According to r²SCAN+rVV10, Pb2Se4U (Pbam) has a 4p-projected electron count per Se site in the occupied bands of 4.5 and a mean energy of the filled selenium 4p states measured from the valence band edge of -2.62 eV. At the DFT-r2SCAN level, AgSbF6 (Ia-3) shows a 4d-projected electron count per Ag site in the occupied bands of 9.9, a mean energy of the filled silver 4d states measured from the valence band edge of -0.45 eV, a 5s-projected electron count per Sb site in the occupied bands of 0.6, a mean energy of the filled antimony 5s states measured from the valence band edge of -9.32 eV, a 5p-projected electron count per Sb site in the occupied bands of 0.8 and a mean energy of the filled antimony 5p states measured from the valence band edge of -6.16 eV. At the r²SCAN+rVV10 level, AgInSeS (Cc) shows a 4d-projected electron count per Ag site in the occupied bands of 9.8, a mean energy of the filled silver 4d states measured from the valence band edge of -3.12 eV, a 5s-projected electron count per In site in the occupied bands of 1.0, a mean energy of the filled indium 5s states measured from the valence band edge of -6.55 eV, a 5p-projected electron count per In site in the occupied bands of 1.5 and a 4p-projected electron count per Se site in the occupied bands of 4.7. At the r²SCAN+rVV10 level, AsGaInP (R3m) shows a 5s-projected electron count per In site in the occupied bands of 1.0, a mean energy of the filled indium 5s states measured from the valence band edge of -6.32 eV, a 5p-projected electron count per In site in the occupied bands of 1.7, a 4s-projected electron count per Ga site in the occupied bands of 1.1, a mean energy of the filled gallium 4s states measured from the valence band edge of -7.36 eV and a 4p-projected electron count per Ga site in the occupied bands of 1.8. According to DFT-r2SCAN, V4Fe (C2/m) has a 3d-projected electron count per V site in the occupied bands of 4.0, a band center ε_3d − E_F of occupied V states of -1.64 eV, a 3d-projected electron count per Fe site in the occupied bands of 6.8 and a band center ε_3d − E_F of occupied Fe states of -2.36 eV. At the DFT-r2SCAN level, CFePtSc2 (P4/mmm) shows a 3d-projected electron count per Sc site in the occupied bands of 1.8, a band center ε_3d − E_F of occupied Sc states of -2.48 eV, a 3d-projected electron count per Fe site in the occupied bands of 6.7, a band center ε_3d − E_F of occupied Fe states of -2.31 eV, a 5d-projected electron count per Pt site in the occupied bands of 9.1 and a band center ε_5d − E_F of occupied Pt states of -3.19 eV. According to DFT-r2SCAN, Cs2Pb3 (C2/c) has a 5p-projected electron count per Cs site in the occupied bands of 5.9, a mean energy of the filled cesium 5p states measured from the valence band edge of -10.37 eV, a 6s-projected electron count per Pb site in the occupied bands of 1.7, a mean energy of the filled lead 6s states measured from the valence band edge of -8.24 eV, a 6p-projected electron count per Pb site in the occupied bands of 2.7 and a mean energy of the filled lead 6p states measured from the valence band edge of -1.83 eV. At the DFT-r2SCAN level, Co2Se3 (R-3c) shows a 3d-projected electron count per Co site in the occupied bands of 7.8, a band center ε_3d − E_F of occupied Co states of -2.11 eV, a 4p-projected electron count per Se site in the occupied bands of 4.4 and a band center ε_4p − E_F of occupied Se states of -4.13 eV. According to DFT-r2SCAN, AsRh5Sn (P4/mmm) has a 4d-projected electron count per Rh site in the occupied bands of 8.3, a band center ε_4d − E_F of occupied Rh states of -2.52 eV, a 5s-projected electron count per Sn site in the occupied bands of 1.3, a band center ε_5s − E_F of occupied Sn states of -8.55 eV, a 5p-projected electron count per Sn site in the occupied bands of 2.5 and a band center ε_5p − E_F of occupied Sn states of -4.27 eV. According to DFT-r2SCAN, Ruddlesden-Popper Ca3O7Ru2 has a 4d-projected electron count per Ru site in the occupied bands of 5.9, a band center ε_4d − E_F of occupied Ru states of -4.13 eV, a 2p-projected electron count per O site in the occupied bands of 5.1 and a band center ε_2p − E_F of occupied O states of -4.33 eV. At the DFT-r2SCAN level, Y2Pd4InSn3 (P-4m2) shows a 4d-projected electron count per Y site in the occupied bands of 1.9, a band center ε_4d − E_F of occupied Y states of -2.05 eV, a 4d-projected electron count per Pd site in the occupied bands of 9.3, a band center ε_4d − E_F of occupied Pd states of -3.41 eV, a 5s-projected electron count per In site in the occupied bands of 1.1 and a band center ε_5s − E_F of occupied In states of -6.10 eV. According to r²SCAN+rVV10, FeHo6Sb2 (P-62m) has a 5d-projected electron count per Ho site in the occupied bands of 2.2, a band center ε_5d − E_F of occupied Ho states of -1.74 eV, a 3d-projected electron count per Fe site in the occupied bands of 6.7, a band center ε_3d − E_F of occupied Fe states of -2.54 eV, a 5s-projected electron count per Sb site in the occupied bands of 1.5 and a band center ε_5s − E_F of occupied Sb states of -9.87 eV.